Calculated properties

| compound | space group | system | method | result |
|---|---|---|---|---|
| Ta2W(001) surface | I4/mmm | 4.9 Å film | r2SCAN | mean distance to the closest neighbouring atom 2.693 Å; vertical distance between the film's topmost and bottommost nuclei 2.823 Å; shortest interatomic distance 2.693 Å |
| AlGa2P3 | P3m1 | point defect V(Al)^{0} (site 2 of 2), 36-atom cell | PBEsol | calculated HOMO-LUMO gap 0.000 eV |
| HfRh4Zn2Al | P4/mmm | In substituting for Al, 1 in 4 | PBEsol | substitutional energy 1.43 eV |
| B6CrV2(10-10) surface | P6/mmm | 17.8 Å film | PBEsol | surface energy 3.42 J/m2 |